WSSe, isolated sheet, +0.8% in-plane biaxial strain by GFN1-xTB (tight binding) (remark: doubtful) => hole effective mass (harmonic mean over directions) 0.761 m₀
MgCuPI [P4/mmm, no. 123] by PET-OMat-S (machine-learned potential) => mean atomic volume 20.8 Å³/atom
CsLuZr<sub>2</sub>O<sub>6</sub> [Amm2, no. 38], under 1.5 GPa pressure by B3LYP => calculated bandgap energy 5.55 eV
monoclinic silver(I) telluride, sheared by +1.5% between the [010] and [100] axes by r²SCAN+D3(BJ) (remark: doubtful) => average DOS within approximately ±0.4 eV of the Fermi level 0.040 states/eV per atom
ditantalum silicide [I4/mcm, no. 140], biaxial ε<sub>∥</sub> = +1.5%, (001) plane by PET-OMAD-S (machine-learned potential) => mean atomic volume 16.1 Å³/atom
Mn<sub>3</sub>Ni<sub>3</sub>Sn<sub>2</sub> [Amm2, no. 38] by SevenNet-l3i5 (machine-learned potential) => bulk modulus B 135 GPa
zinc blende tin carbide by PBEsol+D3 => calculated lowest direct band-gap energy E<sub>dir</sub> 0.855 eV
La<sub>4</sub>Ti<sub>3</sub>O<sub>12</sub> [R-3, no. 148], biaxial ε<sub>∥</sub> = -1.5%, (0001) plane by PBEsol => E<sub>strain</sub> 6.130 meV/atom, average of the two in-plane principal stresses (tension taken as positive) -5.314 GPa
Na<sub>2</sub>BiNbO<sub>6</sub> [R3, no. 146] by PBEsol => polycrystalline shear modulus in the Voigt-Reuss-Hill approximation 66.92 GPa, Young's modulus (Voigt–Reuss–Hill average) 170.6 GPa, stiffness matrix element C11 230.2 GPa, stiffness matrix element C12 70.21 GPa, stiffness matrix element C13 88.52 GPa
defect chalcopyrite zinc thiogallate, [100] axis strained by +1%, remaining dimensions unchanged by r²SCAN => calculated lowest direct band-gap energy E<sub>dir</sub> 2.884 eV
Ti<sub>2</sub>N<sub>2</sub>S [Cmc2<sub>1</sub>, no. 36] by PBE => calculated bandgap energy 1.40 eV
MoReSn<sub>2</sub>Te<sub>8</sub> [P3m1, no. 156] by rev-vdW-DF2 (remark: doubtful) => max. atomic spin moment m<sub>s</sub> 0.242 Bohr magnetons